DFT-r2SCAN predicts that BiMg$_2$IrO$_8$ [Cmmm, orthorhombic] has an interband ε$_2$ at 0.5 eV of 1.5, an interband ε$_2$ at 0.75 eV of 5.7, an interband ε$_2$ at 1 eV of 4.9, an interband ε$_2$ at 1.25 eV of 7.6, an interband ε$_2$ at 1.5 eV of 8.7 and an interband ε$_2$ at 2 eV of 14.

DFT-r2SCAN predicts that SrRhZnIn [R3m] has an interband ε$_2$ at 3 eV of 4.7 and an interband ε$_2$ at 5 eV of 4.0.

DFT-r2SCAN gives ScZn$_2$Ge$_2$ [Cmcm, orthorhombic] an interband ε$_2$ at 0.5 eV of 88, an interband ε$_2$ at 0.75 eV of 57, an interband ε$_2$ at 1 eV of 44, an interband ε$_2$ at 1.25 eV of 34, an interband ε$_2$ at 1.5 eV of 30 and an interband ε$_2$ at 2 eV of 30.

DFT-r2SCAN predicts that In$_3$Ga [P4/mmm, tetragonal] has an interband ε$_2$ at 3 eV of 4.7 and an interband ε$_2$ at 5 eV of 1.0.

DFT-r2SCAN predicts that Ag$_5$Au$_6$ [C2/m, monoclinic] has an interband ε$_2$ at 0.5 eV of 109, an interband ε$_2$ at 0.75 eV of 49, an interband ε$_2$ at 1 eV of 25, an interband ε$_2$ at 1.25 eV of 13, an interband ε$_2$ at 1.5 eV of 7.9 and an interband ε$_2$ at 2 eV of 3.9.

DFT-r2SCAN predicts that LaMg$_3$Sn$_2$ [C2/m, monoclinic] has an interband ε$_2$ at 3 eV of 17 and an interband ε$_2$ at 5 eV of 4.7.

DFT-r2SCAN gives ThIr$_3$B$_2$ [P6/mmm, hexagonal] an interband ε$_2$ at 3 eV of 17 and an interband ε$_2$ at 5 eV of 9.9.

DFT-r2SCAN gives Ta$_3$Be$_2$ [P4/mbm, tetragonal] an interband ε$_2$ at 0.5 eV of 77, an interband ε$_2$ at 0.75 eV of 45, an interband ε$_2$ at 1 eV of 31, an interband ε$_2$ at 1.25 eV of 23, an interband ε$_2$ at 1.5 eV of 20 and an interband ε$_2$ at 2 eV of 13.

DFT-r2SCAN predicts that TiMoGe$_4$ [C2/m, monoclinic] has an interband ε$_2$ at 0.5 eV of 31, an interband ε$_2$ at 0.75 eV of 30, an interband ε$_2$ at 1 eV of 28, an interband ε$_2$ at 1.25 eV of 33, an interband ε$_2$ at 1.5 eV of 30 and an interband ε$_2$ at 2 eV of 24.

DFT-r2SCAN gives Y$_3$Mg$_3$PdCuAg [P-6, hexagonal] an interband ε$_2$ at 3 eV of 8.0 and an interband ε$_2$ at 5 eV of 4.9.

DFT-r2SCAN predicts that Ta4CoNi [I422] has an interband ε$_2$ at 3 eV of 19 and an interband ε$_2$ at 5 eV of 13.

DFT-r2SCAN gives ScPdAl3 [Pnma] an interband ε$_2$ at 0.5 eV of 84, an interband ε$_2$ at 0.75 eV of 47, an interband ε$_2$ at 1 eV of 32, an interband ε$_2$ at 1.25 eV of 24, an interband ε$_2$ at 1.5 eV of 25 and an interband ε$_2$ at 2 eV of 19.

DFT-r2SCAN gives ThSe [Pm-3m] an interband ε$_2$ at 0.5 eV of 30, an interband ε$_2$ at 0.75 eV of 23, an interband ε$_2$ at 1 eV of 20, an interband ε$_2$ at 1.25 eV of 25, an interband ε$_2$ at 1.5 eV of 18 and an interband ε$_2$ at 2 eV of 9.5.

DFT-r2SCAN predicts that RbKIn2Pb2 [P4mm, No. 99] has an interband ε$_2$ at 0.5 eV of 6.0, an interband ε$_2$ at 0.75 eV of 5.6, an interband ε$_2$ at 1 eV of 8.9, an interband ε$_2$ at 1.25 eV of 18, an interband ε$_2$ at 1.5 eV of 14 and an interband ε$_2$ at 2 eV of 11.

DFT-r2SCAN predicts that ScZrCS [P-3m1] has an interband ε$_2$ at 0.5 eV of 65, an interband ε$_2$ at 0.75 eV of 14, an interband ε$_2$ at 1 eV of 4.1, an interband ε$_2$ at 1.25 eV of 4.2, an interband ε$_2$ at 1.5 eV of 8.2 and an interband ε$_2$ at 2 eV of 9.6.

DFT-r2SCAN gives BaNiSi [Cmce, orthorhombic] an interband ε$_2$ at 0.5 eV of 30, an interband ε$_2$ at 0.75 eV of 11, an interband ε$_2$ at 1 eV of 19, an interband ε$_2$ at 1.25 eV of 24, an interband ε$_2$ at 1.5 eV of 16 and an interband ε$_2$ at 2 eV of 11.

DFT-r2SCAN predicts that TiTaCrRu [P4mm, tetragonal] has an interband ε$_2$ at 0.5 eV of 35, an interband ε$_2$ at 0.75 eV of 25, an interband ε$_2$ at 1 eV of 22, an interband ε$_2$ at 1.25 eV of 21, an interband ε$_2$ at 1.5 eV of 20 and an interband ε$_2$ at 2 eV of 24.

DFT-r2SCAN gives BaMg$_2$Ge$_2$ [P4/nmm, tetragonal] an interband ε$_2$ at 3 eV of 20 and an interband ε$_2$ at 5 eV of 5.8.

DFT-r2SCAN gives Ca$_3$Pd$_6$Ga$_2$ [Im-3m, cubic] an interband ε$_2$ at 3 eV of 9.7 and an interband ε$_2$ at 5 eV of 3.7.

DFT-r2SCAN gives FeNiRh [I4mm] an interband ε$_2$ at 3 eV of 18 and an interband ε$_2$ at 5 eV of 6.2.

DFT-r2SCAN predicts that La$_2$Rh$_4$PdAs$_3$ [P-4m2, tetragonal] has an interband ε$_2$ at 3 eV of 13 and an interband ε$_2$ at 5 eV of 8.3.

DFT-r2SCAN predicts that MgRh2Ge [P4/mmm] has an interband ε$_2$ at 0.5 eV of 53, an interband ε$_2$ at 0.75 eV of 25, an interband ε$_2$ at 1 eV of 22, an interband ε$_2$ at 1.25 eV of 24, an interband ε$_2$ at 1.5 eV of 21 and an interband ε$_2$ at 2 eV of 17.

DFT-r2SCAN gives Sr$_2$CaPt$_4$Ga$_3$ [P-4m2, tetragonal] an interband ε$_2$ at 3 eV of 9.6 and an interband ε$_2$ at 5 eV of 5.3.

DFT-r2SCAN predicts that La$_3$Rh$_2$Zn [P4/mmm, tetragonal] has an interband ε$_2$ at 3 eV of 13 and an interband ε$_2$ at 5 eV of 9.8.